crystal & functional & calculated min. direct gap [eV] & ρ [g/cc] & energy relative to competing phases [meV/atom] & observed \\
\hline
pyrochlore La₂Zr₂O₇ & HSE06 hybrid DFT & 5.65 & 6.06 & -54 & density = 6 g/cm³ (pyrochlore, theoretical density from XRD lattice parameter, X-ray diffraction) \\